| compound | space group | functional | remark | formation energy [eV per atom] |
|---|---|---|---|---|
| Mg3Nb2O8 | R-3m | PBEsol | - | -2.72 |
| Pt8Ga | I4/mmm, #139 | LDA | doubtful: it includes the strain energy of another functional's geometry | -0.18 |
| PbMg3Se2Te2 | Amm2, #38 | LDA | - | -0.78 |
| Y4S5Te | C2/m, #12 | r2SCAN | - | -2.20 |
| La2InAl | P4/mmm, #123 | PBEsol+D3(BJ) | doubtful: it includes the strain energy of another functional's geometry | -0.38 |
| WTiO4 | Imm2, #44 | optB86b-vdW | doubtful: it includes the strain energy of another functional's geometry | -2.40 |
| YLuV2O8 | I-4, #82 | HSE06 | - | -3.10 |
| PbCd2ZnSe4 | Pm, #6 | LDA | doubtful: it includes the strain energy of another functional's geometry | -0.42 |